Formula & Case & Functional & Remark & Result \\
\hline
β-Si$_{3}$N$_{4}$(0001) (NH$_{2}$: 6.0 nm⁻², NH: 6.0 nm⁻²) & band of the antisymmetric N-H stretch of hydrogen-bonded NH2 bonded to Ru and Si (one mode per cell) at the reacting site after the step Ru(chd)(CO)3 → Ru(chd)(CO)2* + CO (chd = 1,3-cyclohexadiene), in-plane cell area of 1.5 nm² & DFT (PBEsol) & the product may have lower forms & mean length of the stretching bonds 1.031 Å \\
Q³ α-cristobalite SiO$_{2}$(101) surface (4.9 SiOH nm⁻²) & band of the Si-O stretch of OH bonded to Si (mixed with the bend of OH bonded to Si; motion of the slab's own bonds; the higher in wavenumber of 2 such; one mode per cell) at the reacting site after the step O-HfCl2(OH)* + H2O → O-HfCl(OH)2* + HCl (earlier: HfCl4 binds at O-H and loses Cl as HCl, then H2O replaces the grafted group's Cl with OH, releasing HCl), in-plane cell area of 1.6 nm² & DFT (PBEsol) & the product may have lower forms & mean length of the stretching bonds 1.620 Å \\
amorphous InGaZnO4 with 6.9 OH per nm² & band of the antisymmetric Sn-C stretch of CH3 bonded to Sn (one mode per cell) at the reacting site after the step O-SnMe3* + H2O → O-SnMe2(OH)* + CH4 (earlier: SnMe4 binds at O-H and loses Me as CH4), 1.2 nm² cell & r2SCAN+rVV10 & one small patch, and a learned potential made the glass; the product may have lower forms & mean length of the stretching bonds 2.128 Å; Cartesian force constant between the bond's two atoms (along the bond) 11.3 eV/Å² \\
adsorbate-free Si(001)-(2x1) & band of the Si-H stretch of SiH bonded to B, two Si and Sn (one mode per cell) at the reacting site after the step BH3(g) → BH2* + H* (at the two atoms of one dimer (bare Si and bare Sn)), in-plane cell area of 2.4 nm² & DFT (PBEsol) & the product may have lower forms & mean length of the stretching bonds 1.522 Å \\
hydroxylated monoclinic HfO$_{2}$($\bar{1}$11) slab carrying 2.3 bridging and 2.3 terminal OH groups per square nanometer & band of the antisymmetric Hf-O stretch of OH bonded to two Hf (mixed with the Hf-F stretch of F bonded to Hf and W; one mode per cell) at the reacting site after the step O-H* + WF6 → O-WF5* + HF, in-plane cell area of 1.3 nm² & r2SCAN+rVV10 & other bonds also changed, which the equation doesn't show; the product may have lower forms & mean length of the stretching bonds 2.149 Å; Cartesian force constant between the bond's two atoms (along the bond) 5.1 eV/Å² \\